First-principles data

a free-standing (011) film of 7 cation layers cut from antipolar orthorhombic (Pbca) Hf0.5Zr0.5O2, indexed on a 10.0 × 5.2 × 5.1 Å cell, Hf and Zr in alternate planes, bare | r²SCAN+rVV10 (remark: not checked against measurements) | ECN of cation layer 7 from the higher-vacuum-level face 4.7
MoO2Br2 + B → MoO2Br + BBr reaction with all species adsorbed on Mo(111) | harmonic transition-state theory on RPBE//rev-vdW-DF2 (remark: only an estimate, as no saddle converged; a reactant or product has no intact minimum) | log10 of the forward rate constant in s⁻¹ at 200 °C, per site at unit coverages 3.2 | log10 of the forward rate constant in s⁻¹ at 300 °C, per site at unit coverages 4.8 | log10 of the forward rate constant in s⁻¹ at 400 °C, per site at unit coverages 5.9
rearranged NH2- and NH-terminated amorphous Si3N4 surface at an adsorbed HCl coverage of 1.7 nm⁻², reaction HCl(g) → HCl(surface, split or whole), 1.16 nm² cell | rev-vdW-DF2//r²SCAN+rVV10 (remark: not checked against measurements; a rebuilt layer, which a real surface needn't reach; its edge-sharing tetrahedra may be unusually reactive; one patch of a glass that a learned potential made) | mean energy change of the reaction on going from zero to this coverage -1.74 eV | average reaction energy from 0.9 per nm² to this coverage -1.37 eV
GaMe3 adsorbed on a free monolayer of MoS2, with one top S in 16 missing, coverage 0.72 per nm², intact | rev-vdW-DF2//r²SCAN+rVV10 (remark: not checked against measurements) | adsorption energy, negative when adsorption is favourable -0.54 eV
elementary step cyclo[C(CH2CH3)(SiI)CHCHCHCH]* → C5H4Et* + SiI* on the NiSi(111) surface terminated by both nickel and silicon | rev-vdW-DF2 (remark: this method missed its lab check) | activation energy from the adsorbed reactant 0.73 eV
amorphous SiO2 with 4.1 OH per nm², reaction O-H* + HfCpCl3 → O-HfCl3* + CpH (HfCpCl3 = trichloro(cyclopentadienyl)hafnium) at a full inhibitor layer of bis(dimethylamino)dimethylsilane (bound by SiMe2(NMe2)2 + H* → SiC4H12N* + C2H7N; 2.1 per nm²), 1.45 nm² cell | rev-vdW-DF2//r²SCAN+rVV10 (remark: not checked against measurements; one patch of a glass that a learned potential made; the separated products may be too high; the slab has a lower form) | reaction energy to the fully separated products, referenced to the separated reactants 0.60 eV
Rh (Fm-3m, No. 225) | RPBE on rescaled r²SCAN geometries | bulk DOS at the Fermi level 1.38 states/(eV atom)
low-density non-crystalline InGaZnO4 (mass density 5.24 g/cm³), O atom (of a hydroxyl; neighbours Zn at 2.12 Å (which has 4 O), In at 2.25 Å (5 O), In at 2.40 Å (6 O); H at 0.970 Å; 0.97 Å from the defect) at interstitial H (charge +1; as a hydroxyl; nearest metals In at 2.8 Å, Zn at 2.9 Å, In at 3.0 Å, Zn at 3.0 Å and In at 3.1 Å), 1 eV broadening, energy scale calibrated to ZnO's measured peak | r²SCAN with half a core hole (remark: not checked against measurements; a learned potential made the glass; includes a lasting rearrangement of the glass) | X-ray absorption cross-section σ at O K-edge peak 1 of 4 0.95 Mb | σ_abs at O K-edge peak 2 of 4 1.21 Mb | σ_abs at the 3rd of 4 O K-edge peaks 0.62 Mb | oxygen K-edge X-ray absorption cross section at peak 4 of 4 0.51 Mb